First-principles data

optB88-vdW predicts that LuH$_2$Br (space group No. 166) has a ΔH$_f$ of -1.24 eV/atom. PET-OMAD-S (machine-learned potential) predicts that Cs$_2$PdSe$_2$ (space group No. 71) has a lowest zone-center optical phonon frequency (negative if imaginary) of 47.44 cm-1. LAK gives Ti$_4$PAsBiSb (space group No. 10) (ε$_{biax}$ = -1.5% in the (001) plane) a density of states within about 0.2 eV of the Fermi energy of 0.623 states/eV per atom. DFT-r2SCAN gives MgPb$_5$SSe$_5$ (space group No. 10) (ε$_{biax}$ = +1.5% in the (001) plane) (remark: without LO-TO splitting) a highest-frequency Γ mode without LO–TO splitting of 204 cm-1.